Computed values

Within r2SCAN with HSE06 band edges, Se on O's site in YAG (Y3Al5O12) (Ia-3d) (remark: a charge may not be stable; the host's gap may be too narrow) is found to have a (2+/1+) level relative to the valence band maximum of 2.09 eV, a (2+/1+) level's depth below the conduction band minimum of 4.16 eV, a (1+/0) level relative to the valence band maximum of 2.22 eV and a (1+/0) level's depth below the conduction band minimum of 4.04 eV. Within DD-r2SCAN, a defect pair of titanium incorporated on the silicon sublattice and fluorine incorporated on the carbon sublattice in 4H-SiC (P6_3mc) (charge-state-specific ground-state geometry) (remark: its two charges lie on unlike sites or axes; not checked against measurements) is found to have a (1+/0) level relative to the valence band maximum of 2.13 eV, a shift per unit pressure of the (+1/0) defect level measured from the valence band edge, E_T − E_V of 15 meV/GPa and a pressure coefficient of E_C − ε(+1/0) of -12 meV/GPa. Within r2SCAN with HSE06 band edges, an argon interstitial defect in bixbyite Sc2O3 (remark: the carriers may be the host's own; a lower state may be missing; the guest may have taken a host atom's site; the host's gap may be too narrow; the carriers probably lie mostly on the host's atoms) is found to have a (2+/0) level relative to the valence band maximum of 1.28 eV and a (2+/0) level's depth below the conduction band minimum of 4.41 eV. Cadmium incorporated on the gallium sublattice in zinc-blende GaP was studied in DD-RSH-CAM (remark: may be too deep; this method missed its lab check), where its (0/1−) level relative to the valence band maximum equals 0.34 eV and its (0/1−) level's depth below the conduction band minimum equals 1.97 eV. In experiments on GaP (F-43m), the defect level above the valence band is 0.097 eV (for Cd, acceptor). In experiments on GaP (zincblende, F-43m), the defect level above the valence band is 0.0965 eV (for Cd, acceptor).